First-principles data

compound & system & functional & ²⁷Al nuclear quadrupole coupling constant (NQCC) [MHz] & Voronoi spin population of the atom [electrons] \\
\hline
wurtzite aluminum nitride & B_Al-B_Al, charge +1, spin 1/2, about C1 symmetry, nucleus: Al with 4 N at 1.87 to 1.94 Å, 1.94 Å from the atom with the most spin & DD-PBE0 on HSE06 geometries & 5.52 & 0.000 \\